Relaxed structures from a DFT study of interstitial H in amorphous In-Si-Zn oxide (In:Si:Zn = 3:1:2)

They can include metastable forms and reference structures, such as a clean host or a free molecule. Learned potentials proposed many of the starting structures, and made any amorphous part.

A periodic cell (HIn30O85Si10Zn20, charge +1), relaxed in r2SCAN:
146
Lattice="12.2316 0 0 0 12.2316 0 0 0 12.2316" pbc="T T T"
Zn 7.196 9.957 0.075
O 5.604 3.395 0.188
O 3.963 9.03 0.212
Zn 11.061 1.433 0.276
Zn 3.829 4.468 0.31
O 11.505 11.651 0.316
O 10.625 3.41 0.396
O 7.879 5.129 0.381
Zn 8.578 6.937 0.356
Si 11.693 4.583 0.493
Zn 8.192 0.497 0.65
O 4.812 6.255 0.588
O 2.978 2.676 0.749
O 10.855 9.111 0.694
O 1.211 7.434 0.765
O 0.76 1.47 1.032
In 4.896 1.565 1.073
O 11.034 5.919 1.138
O 0.831 4.151 1.252
Zn 0.782 11.055 1.406
O 6.512 0.321 1.499
O 9.607 1.281 1.631
Si 1.591 2.763 1.614
O 3.729 11.836 1.599
In 6.378 4.782 1.762
O 6.381 9.591 1.843
Zn 9.267 3.214 1.886
In 4.244 9.821 2.21
O 8.987 7.502 2.308
Si 1.141 7.946 2.299
O 1.709 9.497 2.355
O 4.196 4.569 2.455
In 4.197 6.602 2.6
O 8.928 10.762 2.694
O 7.556 3.428 2.776
In 10.297 9.222 2.881
Zn 7.199 8.102 3.008
O 11.686 10.907 2.994
O 2.113 6.937 3.129
O 11.935 7.774 3.081
O 1.914 2.745 3.181
In 6.958 11.196 3.171
O 4.758 1.922 3.299
O 10.395 4.057 3.349
In 10.326 6.15 3.254
O 6.368 6.302 3.295
In 10.106 0.107 3.363
O 4.416 8.319 3.583
In 3.597 0.278 3.756
O 4.992 11.015 4.018
O 11.237 1.677 4.105
O 7.955 0.613 4.218
In 6.668 2.311 4.231
In 3.554 3.695 4.214
Zn 0.926 10.52 4.191
O 1.696 0.064 4.317
Zn 0.897 1.832 4.606
O 7.012 9.249 4.606
Si 10.729 3.13 4.673
O 9.915 8.924 4.922
Zn 6.44 5.654 5.087
In 1.925 7.5 5.141
O 2.591 9.471 5.133
O 5.435 3.915 5.171
O 3.236 5.719 5.311
O 9.813 6.061 5.291
In 5.05 9.259 5.344
O 12.038 3.652 5.476
O 9.378 2.869 5.587
O 2.465 2.636 5.725
Zn 8.471 9.939 5.697
O 10.11 11.708 5.701
O 3.849 0.365 6.068
O 0.3 10.495 6.086
In 8.555 0.811 6.285
O 5.359 7.069 6.276
O 6.617 1.783 6.361
Zn 9.1 4.656 6.432
O 0.405 7.135 6.4
In 10.59 7.644 6.417
Si 3.975 6.236 6.661
Si 11.113 10.909 6.72
Zn 5.657 12.214 6.685
Si 2.996 1.564 6.789
In 2.394 10.742 6.758
O 7.344 11.173 6.75
O 7.218 5.059 6.868
O 4.49 10.118 7.193
O 1.708 0.635 7.332
In 5.702 3.486 7.284
Zn 0.088 4.131 7.306
O 2.965 7.329 7.34
O 10.341 9.662 7.42
O 4.382 5.141 7.78
O 3.827 2.295 7.946
O 10.451 4.457 7.908
O 11.479 11.929 7.979
O 12.038 2.273 8.157
In 6.663 6.727 8.155
O 8.643 7.242 8.192
Si 0.391 0.807 8.348
O 8.914 1.232 8.329
In 1.023 7.354 8.453
O 1.971 9.662 8.528
O 11.158 7.343 8.56
Zn 3.862 8.719 8.564
O 5.714 0.197 8.666
O 1.096 5.107 8.818
In 6.392 10.453 8.826
O 5.825 8.463 8.995
Zn 7.168 1.459 9.082
In 10.187 2.734 9.181
In 9.817 5.83 9.348
In 9.671 8.776 9.31
O 6.053 3.001 9.352
O 8.373 10.35 9.367
Zn 4.593 1.563 9.575
O 0.98 0.232 9.738
Zn 4.017 5.609 9.654
In 9.382 11.994 9.945
O 8.818 4.112 9.986
O 5.982 5.847 10.01
O 3.605 7.495 10.137
In 0.836 10.358 10.156
Si 1.284 4.462 10.333
O 1.118 2.894 10.506
O 0.831 8.207 10.474
O 10.923 10.207 10.491
O 10.535 1.286 10.615
O 7.562 0.742 10.937
In 6.968 4.197 10.931
O 2.74 4.934 10.919
O 9.827 7.22 10.941
H 6.865 0.032 10.983
O 5.909 10.74 10.983
O 3.945 0.905 11.223
O 0 5.158 11.219
In 5.458 7.653 11.271
In 1.845 1.179 11.428
Zn 2.493 7.961 11.64
O 7.356 8.145 11.74
O 1.895 11.126 11.814
In 4.034 11.063 11.761
In 11.66 7.41 11.877
Si 10.524 10.467 12.114
O 8.975 10.955 12.069

A periodic cell (HIn30O85Si10Zn20, charge +1), relaxed in HSE06:
146
Lattice="12.2316 0 0 0 12.2316 0 0 0 12.2316" pbc="T T T"
Zn 7.202 9.948 0.063
O 5.61 3.398 0.191
O 3.979 9.048 0.212
Zn 11.065 1.435 0.279
Zn 3.832 4.474 0.309
O 11.523 11.646 0.313
O 10.626 3.411 0.423
O 7.825 5.16 0.365
Zn 8.584 6.94 0.351
Si 11.693 4.583 0.483
Zn 8.203 0.494 0.638
O 4.777 6.267 0.596
O 10.866 9.113 0.696
O 3.001 2.682 0.759
O 1.209 7.442 0.764
O 0.777 1.492 1.005
In 4.906 1.571 1.071
O 11.042 5.917 1.13
O 0.846 4.164 1.214
Zn 0.774 11.047 1.425
O 6.53 0.354 1.511
O 9.617 1.263 1.642
Si 1.603 2.782 1.594
O 3.787 11.819 1.584
In 6.378 4.777 1.771
Zn 9.284 3.185 1.934
O 6.411 9.603 1.851
In 4.298 9.819 2.19
O 9.009 7.496 2.32
Si 1.133 7.948 2.298
O 1.682 9.496 2.353
O 4.222 4.581 2.475
In 4.199 6.607 2.603
O 8.928 10.757 2.741
O 7.548 3.427 2.784
In 10.3 9.221 2.889
Zn 7.221 8.101 3.023
O 11.662 10.899 3.01
O 2.115 6.949 3.126
O 11.931 7.76 3.079
O 1.896 2.809 3.162
In 6.964 11.218 3.159
O 4.754 1.911 3.3
In 10.345 6.148 3.258
O 6.361 6.308 3.289
In 10.106 0.102 3.376
O 10.394 4.061 3.375
O 4.403 8.332 3.574
In 3.618 0.256 3.742
O 5.016 11.016 4.013
O 1.692 0.085 4.147
O 11.217 1.676 4.126
O 7.943 0.62 4.23
In 6.657 2.308 4.23
In 3.557 3.685 4.203
Zn 0.931 10.534 4.195
Zn 0.897 1.83 4.547
O 7.009 9.233 4.621
Si 10.721 3.129 4.697
O 9.924 8.928 4.928
Zn 6.4 5.656 5.089
In 1.942 7.5 5.132
O 2.559 9.474 5.138
O 5.425 3.905 5.171
O 3.228 5.726 5.318
O 9.85 6.072 5.295
In 5.057 9.259 5.33
O 12.027 3.646 5.496
O 9.368 2.877 5.601
O 2.473 2.601 5.686
Zn 8.47 9.949 5.683
O 10.086 11.708 5.724
O 3.794 0.31 6.067
O 0.312 10.579 6.091
In 8.528 0.806 6.295
O 5.342 7.058 6.289
O 6.59 1.774 6.354
Zn 9.097 4.677 6.43
O 0.429 7.193 6.4
In 10.625 7.659 6.398
Si 3.962 6.227 6.673
Si 11.114 10.93 6.73
Zn 5.629 12.201 6.697
Si 2.974 1.542 6.772
In 2.4 10.717 6.778
O 7.338 11.172 6.761
O 7.204 5.067 6.871
O 4.485 10.099 7.159
O 1.677 0.651 7.332
In 5.699 3.484 7.278
Zn 0.058 4.107 7.333
O 2.96 7.31 7.369
O 10.392 9.656 7.424
O 4.363 5.116 7.773
O 3.83 2.267 7.91
O 10.423 4.451 7.932
O 11.451 11.949 7.993
O 12.011 2.275 8.198
In 6.66 6.734 8.156
O 8.629 7.241 8.233
O 8.893 1.23 8.333
Si 0.374 0.813 8.36
In 1.011 7.338 8.455
O 11.151 7.324 8.538
O 1.987 9.676 8.546
Zn 3.876 8.714 8.56
O 5.702 0.17 8.672
O 1.092 5.107 8.822
In 6.427 10.449 8.833
O 5.837 8.478 8.974
Zn 7.148 1.438 9.095
In 10.146 2.732 9.188
O 6.049 2.996 9.341
In 9.7 8.772 9.297
In 9.8 5.833 9.354
O 8.407 10.345 9.362
Zn 4.58 1.556 9.557
Zn 4.003 5.622 9.64
O 0.968 0.227 9.739
In 9.392 11.992 9.943
O 8.81 4.122 10.009
O 5.972 5.849 9.996
O 3.633 7.508 10.153
In 0.85 10.355 10.162
Si 1.286 4.46 10.333
O 1.16 2.891 10.498
O 0.834 8.198 10.464
O 10.943 10.201 10.494
O 10.504 1.293 10.621
O 7.564 0.708 10.93
In 6.951 4.21 10.924
O 2.733 4.948 10.916
O 9.848 7.228 10.934
O 5.919 10.753 10.984
H 6.872 12.228 10.979
O 3.939 0.906 11.217
O 12.218 5.139 11.204
In 5.457 7.63 11.283
In 1.851 1.171 11.417
Zn 2.504 7.963 11.647
O 7.337 8.135 11.747
O 1.916 11.128 11.796
In 4.046 11.071 11.757
In 11.667 7.413 11.88
Si 10.541 10.465 12.111
O 8.995 10.949 12.075

A periodic cell (HIn30O85Si10Zn20, charge -1), relaxed in r2SCAN:
146
Lattice="12.2316 0 0 0 12.2316 0 0 0 12.2316" pbc="T T T"
O 5.597 3.497 0.103
O 9.063 10.765 0.148
Zn 11.142 1.371 0.156
In 4.081 10.826 0.247
O 11.676 11.598 0.234
Zn 8.037 0.352 0.34
O 10.636 3.328 0.282
Zn 3.803 4.656 0.312
Si 11.628 4.562 0.372
O 8.018 4.958 0.414
Zn 8.811 6.748 0.372
O 5.052 6.261 0.48
Zn 7.422 9.657 0.579
O 3.01 2.862 0.739
O 1.228 7.274 0.712
O 11.01 9.049 0.691
O 0.869 1.531 0.88
In 4.995 1.732 1.04
O 10.888 5.867 0.995
O 0.753 4.203 1.191
O 3.879 8.762 1.178
O 9.451 1.218 1.345
O 6.368 0.17 1.368
Zn 0.997 11.077 1.353
Si 1.58 2.847 1.554
Zn 9.108 3.225 1.611
In 6.358 4.869 1.715
O 3.006 11.581 1.974
O 6.531 9.47 2.248
O 9.096 7.481 2.335
Si 1.075 7.755 2.253
O 4.158 4.841 2.43
In 4.379 6.981 2.404
O 1.359 9.353 2.358
O 7.408 3.334 2.595
In 10.424 9.181 2.841
O 11.549 11.021 2.862
O 11.895 7.497 3.021
In 3.426 9.748 3.041
In 9.929 0.164 3.11
O 1.879 2.864 3.133
O 2.213 6.941 3.077
O 4.736 1.956 3.208
O 10.258 3.975 3.236
In 10.355 6.046 3.222
Zn 7.425 8.031 3.212
In 6.818 11.342 3.179
O 6.372 6.345 3.262
O 8.833 10.61 3.266
In 3.505 0.414 3.816
O 7.939 0.783 4.026
O 11.076 1.613 4.029
O 4.904 11.006 4.049
In 6.62 2.439 4.245
In 3.512 3.906 4.168
O 4.272 8.164 4.194
Zn 0.581 10.816 4.251
O 1.583 0.252 4.399
Zn 0.805 1.991 4.585
Si 10.572 3.066 4.576
O 10.295 8.997 4.909
O 2.23 9.727 4.856
O 5.415 4.002 5.14
Zn 6.373 5.824 5.124
In 2.224 7.607 5.073
O 7.346 8.444 5.123
O 9.934 6.026 5.276
Zn 8.643 9.954 5.319
O 11.918 3.549 5.394
O 9.229 2.892 5.504
O 3.16 5.681 5.522
In 5.55 9.313 5.519
O 2.478 2.695 5.684
O 3.785 0.354 6.036
O 7.096 11.129 5.987
O 9.992 11.652 5.98
In 8.401 0.76 6.157
O 0.305 10.815 6.168
O 6.525 1.748 6.323
O 0.627 7.333 6.3
In 10.781 7.625 6.333
Zn 9.061 4.692 6.386
O 5.334 6.98 6.465
In 2.404 10.804 6.655
Si 3.01 1.618 6.751
Zn 5.553 12.034 6.823
O 7.217 5.084 6.868
Si 3.942 6.175 6.853
Si 11.13 10.955 6.896
O 4.397 10.103 7.044
In 5.746 3.512 7.288
Zn 0.052 4.046 7.255
O 1.782 0.735 7.48
O 10.642 9.571 7.55
O 3.053 7.336 7.576
O 4.009 2.287 7.787
O 10.415 4.362 7.823
O 4.329 5.06 7.948
In 6.695 6.872 8.14
O 8.86 1.175 8.211
O 12.049 2.25 8.184
O 8.678 7.184 8.23
O 11.536 11.921 8.217
O 11.204 7.178 8.417
In 1.058 7.38 8.38
Si 0.477 0.834 8.511
O 2.019 9.753 8.456
Zn 3.935 8.889 8.635
O 1.073 5.095 8.717
O 5.621 0.071 8.787
O 5.909 8.667 9.046
In 10.125 2.67 9.095
O 8.446 10.305 9.1
Zn 7.187 1.351 9.196
O 6.175 2.951 9.35
In 9.878 5.761 9.286
In 9.732 8.7 9.269
Zn 4.595 1.592 9.583
In 6.512 10.637 9.716
In 9.54 11.909 9.735
Zn 4.021 5.835 9.76
O 1.104 0.267 9.915
O 8.865 4.091 9.992
O 6.04 5.942 9.975
In 0.908 10.341 10.123
H 3.443 2.479 10.226
Si 1.242 4.538 10.256
O 0.839 8.18 10.346
O 3.718 7.748 10.376
O 10.563 1.238 10.517
O 0.976 2.997 10.512
O 10.911 10.177 10.5
O 7.651 0.223 10.694
In 6.99 4.261 10.876
O 2.667 5.055 10.886
O 9.917 7.187 10.851
O 12.16 5.209 11.121
In 2.194 1.514 11.303
In 5.657 7.768 11.252
O 5.734 10.021 11.539
O 4.068 0.553 11.726
In 11.75 7.382 11.768
Zn 2.524 8.287 11.825
O 2.098 10.326 11.821
O 7.576 8.015 11.879
Si 10.626 10.416 12.143

A periodic cell (HIn30O85Si10Zn20, charge -1), relaxed in HSE06:
146
Lattice="12.2316 0 0 0 12.2316 0 0 0 12.2316" pbc="T T T"
O 5.606 3.487 0.111
O 9.076 10.764 0.139
Zn 11.142 1.379 0.155
In 4.065 10.809 0.246
O 11.68 11.595 0.241
Zn 8.055 0.353 0.332
O 10.636 3.341 0.296
Zn 3.812 4.653 0.311
Si 11.628 4.57 0.376
O 7.988 4.971 0.401
Zn 8.815 6.744 0.363
O 5.049 6.26 0.488
Zn 7.426 9.652 0.558
O 3.01 2.872 0.737
O 1.217 7.289 0.712
O 11.013 9.05 0.686
O 0.875 1.548 0.876
In 4.992 1.727 1.036
O 10.888 5.876 0.989
O 0.752 4.214 1.193
O 3.877 8.759 1.2
O 6.391 0.204 1.369
O 9.46 1.218 1.357
Zn 0.993 11.052 1.353
Si 1.583 2.862 1.547
Zn 9.118 3.216 1.644
In 6.357 4.872 1.715
O 3.019 11.553 1.984
O 6.554 9.488 2.236
O 9.106 7.484 2.345
Si 1.068 7.758 2.254
O 4.163 4.847 2.444
In 4.376 6.976 2.402
O 1.357 9.349 2.372
O 7.413 3.368 2.623
In 10.418 9.188 2.84
O 11.541 11.014 2.874
O 11.891 7.5 3.02
In 3.422 9.741 3.047
In 9.934 0.164 3.112
O 1.883 2.889 3.123
O 2.205 6.943 3.074
O 4.737 1.933 3.198
O 10.267 3.991 3.247
In 10.359 6.055 3.225
Zn 7.421 8.036 3.205
In 6.827 11.352 3.152
O 6.361 6.353 3.253
O 8.838 10.625 3.268
In 3.518 0.396 3.815
O 7.928 0.782 4.028
O 11.07 1.622 4.016
O 4.923 11.002 4.039
In 6.611 2.432 4.235
In 3.51 3.908 4.166
O 4.265 8.162 4.186
Zn 0.587 10.831 4.26
O 1.595 0.262 4.367
Zn 0.809 1.997 4.558
Si 10.574 3.068 4.577
O 10.291 9.002 4.903
O 2.239 9.724 4.865
O 5.404 3.992 5.129
Zn 6.338 5.82 5.118
In 2.232 7.607 5.058
O 7.329 8.474 5.111
O 9.967 6.036 5.277
Zn 8.641 9.967 5.319
O 11.919 3.537 5.397
O 9.237 2.898 5.501
O 3.153 5.695 5.531
In 5.542 9.322 5.495
O 2.495 2.684 5.663
O 3.767 0.333 6.042
O 7.117 11.151 6.021
O 10.005 11.671 5.988
In 8.394 0.757 6.156
O 0.316 10.827 6.178
O 6.533 1.765 6.311
O 0.656 7.364 6.307
In 10.819 7.641 6.302
Zn 9.062 4.703 6.373
O 5.318 6.98 6.48
Si 3.005 1.612 6.739
In 2.413 10.795 6.66
Zn 5.548 12.018 6.831
O 7.21 5.092 6.856
Si 3.933 6.171 6.868
Si 11.137 10.967 6.898
O 4.405 10.088 7.016
In 5.754 3.514 7.275
Zn 0.019 4.014 7.268
O 1.77 0.762 7.48
O 10.646 9.58 7.542
O 3.046 7.299 7.639
O 4.016 2.28 7.761
O 10.391 4.351 7.839
O 4.333 5.042 7.938
In 6.677 6.874 8.143
O 8.858 1.169 8.21
O 12.03 2.245 8.219
O 11.541 11.923 8.221
O 8.644 7.188 8.272
O 11.181 7.162 8.372
In 1.034 7.311 8.385
Si 0.476 0.836 8.521
O 2.073 9.813 8.478
Zn 3.931 8.89 8.641
O 1.058 5.081 8.731
O 5.625 0.05 8.794
In 10.098 2.665 9.105
O 5.901 8.67 9.052
O 8.457 10.291 9.136
Zn 7.183 1.336 9.191
O 6.184 2.947 9.336
In 9.846 5.765 9.273
In 9.747 8.696 9.251
Zn 4.596 1.597 9.545
Zn 4.011 5.844 9.747
In 6.521 10.626 9.725
In 9.537 11.905 9.736
O 1.107 0.265 9.918
O 8.855 4.095 9.998
O 6.032 5.938 9.968
In 0.922 10.333 10.116
H 3.442 2.457 10.233
Si 1.243 4.53 10.269
O 0.823 8.171 10.31
O 3.731 7.746 10.402
O 10.533 1.237 10.522
O 0.988 2.994 10.525
O 10.93 10.178 10.498
O 7.653 0.212 10.688
O 9.939 7.189 10.829
In 6.979 4.263 10.87
O 2.67 5.05 10.878
O 12.169 5.207 11.131
In 5.663 7.755 11.248
In 2.195 1.511 11.311
O 5.718 10.022 11.535
O 4.037 0.54 11.773
In 11.753 7.387 11.76
Zn 2.532 8.278 11.836
O 2.095 10.304 11.818
O 7.568 8.005 11.873
Si 10.637 10.416 12.136

A periodic cell (In30O85Si10Zn20), relaxed in r2SCAN:
145
Lattice="12.2316 0 0 0 12.2316 0 0 0 12.2316" pbc="T T T"
O 5.505 3.502 0.086
O 9.024 10.714 0.13
Zn 10.969 1.295 0.168
In 4.143 10.906 0.214
O 11.614 11.579 0.208
Zn 7.914 0.274 0.311
O 10.609 3.251 0.322
Zn 3.731 4.645 0.338
Zn 8.785 6.694 0.331
Si 11.624 4.47 0.363
O 7.985 4.902 0.411
O 5.036 6.263 0.494
Zn 7.41 9.586 0.577
O 1.231 7.26 0.681
O 10.997 9.009 0.659
O 2.952 2.75 0.753
O 10.904 5.805 0.94
O 0.77 1.479 0.968
In 4.926 1.774 1.069
O 0.741 4.139 1.212
O 3.865 8.795 1.151
O 6.14 0.069 1.262
O 9.297 1.165 1.333
Zn 0.937 11.061 1.337
Si 1.546 2.788 1.613
Zn 9.027 3.203 1.599
In 6.311 4.861 1.707
O 3.033 11.666 1.887
Si 1.054 7.751 2.217
O 6.5 9.424 2.238
O 9.067 7.429 2.293
O 1.342 9.355 2.3
O 4.09 4.818 2.414
In 4.344 6.979 2.394
O 7.301 3.263 2.55
In 10.383 9.15 2.801
O 11.504 10.998 2.829
O 11.869 7.482 2.969
In 3.393 9.772 2.994
In 9.864 0.128 3.094
O 2.189 6.946 3.051
O 4.695 1.957 3.231
O 1.856 2.83 3.187
O 10.198 3.945 3.218
In 10.34 6.016 3.2
Zn 7.403 7.975 3.203
O 8.779 10.577 3.232
In 6.751 11.306 3.157
O 6.326 6.303 3.275
In 3.471 0.421 3.845
O 7.846 0.747 3.998
O 11.015 1.573 3.999
O 4.841 11.006 4.035
In 3.473 3.896 4.193
O 4.23 8.17 4.167
Zn 0.522 10.813 4.231
In 6.578 2.438 4.271
O 1.543 0.243 4.375
Zn 0.764 1.965 4.646
Si 10.509 3.022 4.553
O 2.178 9.732 4.805
O 10.264 8.951 4.865
In 2.203 7.609 5.044
Zn 6.335 5.777 5.138
O 7.32 8.384 5.112
O 5.357 3.97 5.18
O 9.921 5.987 5.255
Zn 8.609 9.902 5.285
O 11.856 3.479 5.396
O 9.15 2.855 5.465
O 3.116 5.672 5.506
In 5.523 9.251 5.505
O 2.468 2.695 5.791
O 7.033 11.074 5.927
O 9.914 11.59 5.952
O 3.727 0.357 6.095
In 8.321 0.699 6.134
O 0.252 10.824 6.143
O 6.448 1.712 6.344
O 0.621 7.33 6.284
In 10.771 7.593 6.302
Zn 9.013 4.665 6.356
O 5.296 6.936 6.461
In 2.347 10.772 6.631
Si 3.905 6.129 6.848
Zn 5.489 11.946 6.792
Si 2.938 1.587 6.859
O 7.172 5.02 6.888
Si 11.073 10.923 6.869
O 4.342 10.051 7.001
In 5.668 3.447 7.343
Zn 0.021 4.003 7.258
O 1.672 0.684 7.48
O 10.641 9.517 7.517
O 3.037 7.275 7.615
O 10.369 4.325 7.79
O 4.279 4.996 7.934
O 3.854 2.185 8.032
In 6.677 6.824 8.126
O 8.802 1.13 8.176
O 11.985 2.241 8.236
O 8.658 7.15 8.211
O 11.434 11.91 8.188
O 11.191 7.121 8.394
In 1.037 7.326 8.369
O 1.983 9.711 8.426
Si 0.385 0.804 8.52
Zn 3.908 8.864 8.614
O 1.09 5.039 8.702
O 5.642 12.186 8.732
O 5.886 8.614 9.013
In 10.028 2.639 9.051
O 8.461 10.259 9.051
Zn 7.139 1.288 9.157
In 9.738 8.65 9.243
In 9.838 5.716 9.253
O 6.071 2.854 9.409
Zn 4.591 1.391 9.657
Zn 3.996 5.852 9.739
In 6.533 10.549 9.668
In 9.522 11.875 9.708
O 0.995 0.19 9.914
O 8.789 4.06 9.959
O 6.002 5.906 9.962
In 0.887 10.272 10.101
Si 1.334 4.439 10.215
O 1.41 2.855 10.31
O 0.824 8.136 10.344
O 3.698 7.764 10.377
O 10.518 1.229 10.493
O 10.888 10.137 10.477
O 7.62 0.167 10.662
O 9.92 7.116 10.834
In 6.931 4.221 10.869
O 2.681 5.074 10.906
O 12.194 4.964 11.084
In 5.631 7.743 11.242
O 4.001 0.712 11.41
In 1.974 1.271 11.45
O 5.726 10.011 11.507
In 11.745 7.309 11.756
O 7.565 7.978 11.826
Zn 2.535 8.325 11.841
O 2.118 10.432 11.785
Si 10.588 10.37 12.115

A periodic cell (HIn30O85Si10Zn20, charge +1), relaxed in r2SCAN:
146
Lattice="12.2316 0 0 0 12.2316 0 0 0 12.2316" pbc="T T T"
Zn 7.266 9.897 0.072
Zn 11.009 1.451 0.236
O 5.548 3.397 0.169
O 10.585 3.415 0.319
Zn 3.796 4.518 0.279
O 3.855 8.98 0.33
Si 11.635 4.599 0.442
O 7.94 4.981 0.438
Zn 8.615 6.812 0.373
O 11.432 11.67 0.356
Zn 8.193 0.622 0.516
O 4.826 6.257 0.571
O 2.903 2.739 0.704
O 10.822 9.12 0.714
O 1.164 7.413 0.786
O 0.715 1.502 1.007
In 4.749 1.632 1.039
O 10.947 5.926 1.084
O 0.755 4.188 1.244
H 6.118 11.731 1.158
O 6.479 0.352 1.448
Zn 0.709 11.035 1.421
O 9.56 1.317 1.625
Si 1.526 2.804 1.592
O 3.805 11.84 1.577
In 6.336 4.766 1.747
Zn 9.181 3.277 1.79
O 6.373 9.736 1.853
O 8.964 7.491 2.328
Si 1.113 7.934 2.314
In 4.226 9.823 2.251
O 4.159 4.578 2.446
O 1.658 9.492 2.394
In 4.182 6.616 2.56
O 7.471 3.357 2.737
O 8.92 10.75 2.701
In 10.281 9.209 2.903
Zn 7.182 8.073 3.021
O 11.652 10.901 3.009
O 2.114 6.946 3.138
O 11.91 7.74 3.096
O 1.876 2.78 3.152
In 10.081 0.124 3.323
O 4.733 1.919 3.255
O 10.336 4.051 3.301
In 10.304 6.138 3.26
O 6.356 6.277 3.285
In 7.021 11.067 3.42
O 4.475 8.301 3.58
In 3.611 0.274 3.781
O 11.223 1.681 4.064
O 4.984 10.991 4.057
O 1.684 0.058 4.23
O 7.922 0.599 4.222
In 3.514 3.712 4.207
Zn 0.911 10.515 4.189
In 6.631 2.305 4.252
Zn 0.877 1.822 4.564
Si 10.695 3.129 4.626
O 7.006 9.204 4.659
O 9.884 8.892 4.933
Zn 6.407 5.632 5.084
O 5.392 3.897 5.179
In 1.908 7.474 5.154
O 2.615 9.438 5.156
O 3.194 5.686 5.346
O 9.796 6.036 5.293
O 12.001 3.666 5.427
In 5.008 9.21 5.39
O 9.346 2.855 5.545
O 2.445 2.605 5.694
O 10.113 11.735 5.692
Zn 8.486 9.877 5.822
O 3.843 0.347 6.054
O 0.274 10.455 6.073
In 8.536 0.806 6.303
O 5.337 7.042 6.258
O 6.573 1.749 6.354
Zn 9.093 4.622 6.432
O 0.385 7.122 6.402
In 10.568 7.616 6.425
Si 3.962 6.212 6.679
Si 11.095 10.915 6.709
Si 2.97 1.538 6.768
In 2.361 10.709 6.779
O 7.33 11.155 6.758
Zn 5.634 12.19 6.751
O 7.205 5.022 6.857
O 4.461 10.119 7.226
O 1.674 0.603 7.267
In 5.682 3.449 7.297
Zn 0.073 4.111 7.269
O 2.964 7.318 7.353
O 10.26 9.689 7.389
O 4.391 5.134 7.806
O 3.791 2.254 7.941
O 10.455 4.455 7.893
O 11.497 11.891 7.985
O 12.041 2.262 8.115
In 6.688 6.658 8.169
O 8.658 7.254 8.155
Si 0.386 0.796 8.334
O 8.882 1.258 8.318
In 1.02 7.365 8.45
O 1.927 9.619 8.53
O 11.159 7.397 8.56
Zn 3.878 8.701 8.566
O 5.695 0.155 8.738
O 1.076 5.127 8.785
O 5.862 8.409 8.932
In 6.379 10.423 8.896
Zn 7.137 1.405 9.231
In 10.175 2.729 9.191
In 9.846 5.85 9.326
In 9.65 8.811 9.3
O 5.997 2.982 9.354
O 8.359 10.393 9.434
Zn 4.551 1.547 9.592
O 1.081 0.206 9.676
Zn 4.075 5.625 9.696
O 8.831 4.153 9.957
In 9.333 12.094 10.009
O 6.026 5.826 10.055
In 0.797 10.351 10.149
O 3.634 7.53 10.159
Si 1.271 4.492 10.299
O 10.779 1.239 10.507
O 1.157 2.92 10.457
O 0.828 8.197 10.491
O 10.906 10.202 10.517
In 7.004 4.1 10.934
O 2.703 5.015 10.908
O 9.799 7.235 10.924
O 7.89 1.162 10.966
O 5.734 10.339 11.002
O 3.898 0.86 11.245
O 12.2 5.167 11.179
In 5.463 7.745 11.264
In 1.778 1.185 11.405
Zn 2.468 7.9 11.657
In 3.929 10.987 11.753
O 1.81 11.125 11.846
In 11.627 7.439 11.87
O 7.348 8.053 11.9
Si 10.482 10.473 12.127
O 8.93 10.962 12.085
